Q: What does DD-RSH-CAM give for Cd incorporated on the Sr sublattice (Cd_Sr) in cubic strontium titanium trioxide (Pm-3m, no. 221)?
A: The distance from the Cd atom to its nearest neighbour, O (charge +2) is 2.28 Å, the displacement of the Cd atom from the lattice site (charge +2) is 0.35 Å, the distance from the Cd atom to its nearest neighbour, O (charge 0) is 2.36 Å and the displacement of the Cd atom from the lattice site (charge 0) is 0.38 Å.

Task: estimate the DD-RSH-CAM result for Cd incorporated on the Hf sublattice (Cd_Hf) in ordered Hf0.5Zr0.5O2 (P-1, no. 2) (ordered alloy) (remark: this charge state isn't settled).
Answer: distance from the Cd atom to its nearest neighbour, O (charge +2) 2.14 Å, displacement of the Cd atom from the lattice site (charge +2) 0.26 Å, distance from the Cd atom to its nearest neighbour, O (charge +1) 2.21 Å, displacement of the Cd atom from the lattice site (charge +1) 0.30 Å, distance from the Cd atom to its nearest neighbour, O (charge 0) 2.14 Å and displacement of the Cd atom from the lattice site (charge 0) 0.13 Å

Task: estimate the DD-RSH-CAM result for Cd on Sr's site in Aurivillius-phase SrBi2Ta2O9 (Cmc21).
Answer: distance from the Cd atom to its nearest neighbour, O (charge 0) 2.32 Å and displacement of the Cd atom from the lattice site (charge 0) 0.09 Å